When delta-WN (P-6m2, #187) is calculated with WC, the density of states within about 0.4 eV of the Fermi energy is 0.523 states/eV per atom. When a neutral vacant C site (Va<sub>C</sub>) (next to 3 C) in SiC (Cm, #8) (supercell of 30 atoms) is calculated with GFN1-xTB (tight binding), the density of states within about 0.4 eV of the Fermi energy is 0.176 states/eV per atom. When a neutral P-on-Sb antisite in InGaPSb (R3m) (28-atom cell) is calculated with r2SCAN+SOC, the density of states within about 0.4 eV of the Fermi energy is 0.099 states/eV per atom. When a neutral Au vacancy in Au3Ag3Sn2 (P-6m2) (24-atom cell) is calculated with PBE, the density of states within about 0.4 eV of the Fermi energy is 0.292 states/eV per atom. We ran PBEsol on Hf<sub>2</sub>NbC<sub>3</sub> (Immm, #71) and found that its density of states within about 0.4 eV of the Fermi energy is 0.248 states/eV per atom, its highest Gamma-point phonon wavenumber of the calculated cell is 658.4 cm-1, its Drude plasma energy ħω_p averaged over directions is 5.307 eV, its orientation-averaged ρλ product is 12.34 10⁻¹⁶ Ω m² and its formation energy referenced to the Fm-3m phases of HfC and NbC is -17.63 meV atom⁻¹. We ran PBE on a P atom occupying a Ge lattice site (P<sub>Ge</sub>) (site 2 of 4) in ordered Sn<sub>0.125</sub>Si<sub>0.375</sub>Ge<sub>0.5</sub> (P3m1, #156) (1 in every 16 substituted) and found that its density of states within about 0.4 eV of the Fermi energy is 0.132 states/eV per atom. We ran PBEsol on a neutral vacant Ge site (Va<sub>Ge</sub>) in ordered TiSi<sub>0.5</sub>Ge<sub>0.5</sub> (Pmmm, #47) (supercell of 32 atoms) and found that its density of states within about 0.4 eV of the Fermi energy is 0.715 states/eV per atom. We ran r2SCAN on PbFe<sub>2</sub>S<sub>3</sub> (Cmcm, #63) and found that its density of states within about 0.4 eV of the Fermi energy is 0.626 states/eV per atom, its spin polarization P close to the Fermi level is -29.31 % and its maximum local spin moment is 2.155 Bohr magnetons. When SrGaGe (P-6m2, #187) is calculated with TPSS, the density of states within about 0.4 eV of the Fermi energy is 0.394 states/eV per atom. When a Zn atom occupying an Al lattice site (Zn<sub>Al</sub>) (site 2 of 4) in Nb<sub>3</sub>Al<sub>8</sub> (C2/m, #12) (1 in every 24 substituted) is calculated with PBE, the density of states within about 0.4 eV of the Fermi energy is 0.405 states/eV per atom. We ran r2SCAN+D3(BJ) on Zr substituting for Sn in SnPtSe4 (P2/m) (1 in 4) and found that its density of states within about 0.4 eV of the Fermi energy is 0.063 states/eV per atom. We ran LDA on LaIn2Ga4 (Cmm2) (remark: doubtful) and found that its density of states within about 0.4 eV of the Fermi energy is 0.217 states/eV per atom. When a neutral Re-on-Mo antisite (Re<sub>Mo</sub>) in MoReS<sub>4</sub> (Pmma, #51) (supercell of 24 atoms) is calculated with PBE+D3(BJ), the density of states within about 0.4 eV of the Fermi energy is 0.409 states/eV per atom. When a neutral vacant B site (Va<sub>B</sub>) (site 2 of 3) in FeAl<sub>2</sub>B<sub>6</sub> (C2/m, #12) (supercell of 27 atoms) is calculated with PBEsol, the density of states within about 0.4 eV of the Fermi energy is 0.302 states/eV per atom, the spin polarization P close to the Fermi level is -17.31 %, the net spin magnetization integrated over the cell is 5.33 Bohr magnetons and the maximum local spin moment is 1.962 Bohr magnetons. We ran TPSS on ZrMoCS (P-6m2) and found that its density of states within about 0.4 eV of the Fermi energy is 0.498 states/eV per atom. We ran PBE on B substituting for C (site 7 of 7) in Si8C7Ge (Pm) (14.3% B) (remark: doubtful) and found that its density of states within about 0.4 eV of the Fermi energy is 0.052 states/eV per atom. We ran PBEsol on Cr substituting for Fe (6-fold site) in magnetite (Fe3O4) (Fd-3m) (1 in 12) and found that its density of states within about 0.4 eV of the Fermi energy is 0.485 states/eV per atom, its spin polarization P close to the Fermi level is -59.65 %, its net spin magnetization integrated over the cell is 14 Bohr magnetons and its maximum local spin moment is 3.478 Bohr magnetons. When MoGeSi (P2<sub>1</sub>/m, #11) is calculated with LDA, the density of states within about 0.4 eV of the Fermi energy is 0.135 states/eV per atom. We ran PBEsol+D3(BJ) on a neutral vacant Ge site (Va<sub>Ge</sub>) (next to 4 Si) in ordered Sn<sub>0.5</sub>Ge<sub>0.25</sub>Si<sub>0.25</sub> (P3m1, #156) (supercell of 32 atoms) and found that its density of states within about 0.4 eV of the Fermi energy is 0.229 states/eV per atom. When Hf3Fe3PbGe2 (P-62m) is calculated with MS2, the density of states within about 0.4 eV of the Fermi energy is 0.563 states/eV per atom. When WHfO<sub>4</sub> (P-42<sub>1</sub>m, #113) is calculated with PBE, the density of states within about 0.4 eV of the Fermi energy is 0.369 states/eV per atom. When a neutral Li vacancy (next to 4 Ag and 4 Li) in Li2AgAl (F-43m) (32-atom cell) is calculated with PBE, the density of states within about 0.4 eV of the Fermi energy is 0.333 states/eV per atom. When a Sn atom occupying an In lattice site (Sn<sub>In</sub>) in Sr<sub>2</sub>Pd<sub>2</sub>In (P-1, #2) (1 in every 6 substituted) is calculated with PBEsol, the density of states within about 0.4 eV of the Fermi energy is 0.468 states/eV per atom. When a neutral W vacancy in Ta2W2CN (P2/m) (24-atom cell) is calculated with PBEsol, the density of states within about 0.4 eV of the Fermi energy is 0.402 states/eV per atom. When antiperovskite Sc<sub>3</sub>InC (Pm-3m, #221) is calculated with r2SCAN, the density of states within about 0.4 eV of the Fermi energy is 0.212 states/eV per atom, the VRH shear modulus G is 89.49 GPa, the E<sub>VRH</sub> is 208.7 GPa, the elastic stiffness c11 is 227.3 GPa, the elastic stiffness c12 is 42.65 GPa and the elastic stiffness c44 is 87.64 GPa. We ran PBE on a Zr atom occupying a Ca lattice site (Zr<sub>Ca</sub>) in CaCu<sub>5</sub> (P6/mmm, #191) (1 in every 6 substituted) and found that its density of states within about 0.4 eV of the Fermi energy is 0.430 states/eV per atom. We ran LDA on a neutral Se-on-Ta antisite (Se<sub>Ta</sub>) in WTaSe<sub>4</sub> (P-6m2, #187) (supercell of 24 atoms) and found that its density of states within about 0.4 eV of the Fermi energy is 0.222 states/eV per atom. We ran r2SCAN on an Au atom occupying a Ru lattice site (Au<sub>Ru</sub>) (next to 6 Pt and 6 Ru) in Ru<sub>2</sub>Pt (R32, #155) (1 in every 16 substituted) and found that its density of states within about 0.4 eV of the Fermi energy is 1.137 states/eV per atom. We ran revTPSS on a Mn atom occupying a Ta lattice site (Mn<sub>Ta</sub>) in HfTa<sub>2</sub>C<sub>3</sub> (P-3m1, #164) (1 in every 8 substituted) and found that its density of states within about 0.4 eV of the Fermi energy is 0.288 states/eV per atom. We ran LDA on a neutral vacant O site (Va<sub>O</sub>) (next to 2 Nb and 1 Ti) in TiNbO<sub>4</sub> (Cmmm, #65) (supercell of 24 atoms) and found that its density of states within about 0.4 eV of the Fermi energy is 0.392 states/eV per atom. When a Cd atom occupying a Sb lattice site (Cd<sub>Sb</sub>) (5-fold site) in SrCu<sub>2</sub>Sb<sub>2</sub> (P4/nmm, #129) (25% Cd-doped) is calculated with PBEsol, the density of states within about 0.4 eV of the Fermi energy is 0.410 states/eV per atom. When a Hf atom occupying a Nb lattice site (Hf<sub>Nb</sub>) (site 1 of 2) in ordered Ta<sub>0.5</sub>Nb<sub>0.5</sub>As<sub>0.25</sub>P<sub>0.75</sub> (C2, #5) (25% Hf-doped) is calculated with PBE (remark: doubtful), the density of states within about 0.4 eV of the Fermi energy is 0.315 states/eV per atom.